With rev-vdW-DF2, we obtain for the band of the Si-O stretch of O bonded to Hf and Si (mixed with the Si-O stretch of OH bonded to Si; one mode per cell) at the reacting site before the step O-H* + O-Hf(C5H5)(NMe2)2* → (O)2Hf(C5H5)(NMe2)* + HNMe2 (earlier: HfCp(NMe2)3 binds at O-H and loses NMe2 as HNMe2) on a-SiO2 surface at a coverage of 4.1 OH/nm² (cell covering 1.5 square nanometres) (remark: not checked against measurements; one small patch, and a learned potential made the glass) an infrared intensity per cell for polarization perpendicular to the surface of 41 km/mol.

Calculations on the band of the rock of NH2 bonded to Si (2 modes per cell) at the reacting site before the step N-HfCl(NH2)2* + NH3 → N-Hf(NH2)3* + HCl (earlier: HfCl4 binds at N-H and loses Cl as HCl, then NH3 replaces the grafted group's Cl with NH2, releasing HCl (twice)) on β-Si3N4(0001) with NH2 and NH coverages of 6.0 and 6.0 nm⁻² (cell covering 1.5 square nanometres) with rev-vdW-DF2 (remark: not checked against measurements) yield an infrared intensity per cell for polarization perpendicular to the surface of 3.4 km/mol.

With rev-vdW-DF2, we obtain for the band of the antisymmetric C-H stretch of CH3 bonded to N (the highest in wavenumber of 3 such; 2 modes per cell) at the reacting site after the step SiMe2(NMe2)2 → SiMe2(NMe2)* + NMe2* on m-HfO2(-111) surface without adsorbates (cell covering 1.3 square nanometres) (remark: not checked against measurements; the product may have lower forms) an infrared intensity per cell for polarization perpendicular to the surface of 3.0 km/mol.

With PBEsol, we obtain for the band of the Si-H stretch of SiH bonded to three Si (5 modes per cell) at the reacting site before the step Si-H* + Ir(acac)3 → Si-Ir(acac)2* + Hacac on dimerized Si(100) slab (2×1 reconstruction, one terminal H per dimer atom) (cell covering 1.2 square nanometres) (remark: not checked against measurements; rough, from few k-points) an IR intensity per cell summed over both in-plane directions of 93 km/mol.

Calculations on the band of the Al-O stretch of O bonded to Al and two Zn (one mode per cell) at the reacting site after the step AlMe2* → AlMe* + Me* (earlier: AlMe3 monomer dissociates at its bond to Me) on a-InGaZnO4, bare surface (cell covering 1.2 square nanometres) with PBEsol (remark: not checked against measurements; one small patch, and a learned potential made the glass; the product may have lower forms; rough, from few k-points) yield an IR intensity per cell summed over both in-plane directions of 95 km/mol.

Calculations on the band of the torsion of CH3 bonded to N (mixed with the skeletal bend at Ti bonded to three Ir and three N; 5 modes per cell) at the reacting site after the step Ti(NMe2)4 → Ti(NMe2)3* + NMe2* on bare Ir(111) (1.0 nm² cell) with rev-vdW-DF2 (remark: not checked against measurements; the product may have lower forms) yield an infrared intensity per cell for polarization perpendicular to the surface of 7.2 km/mol.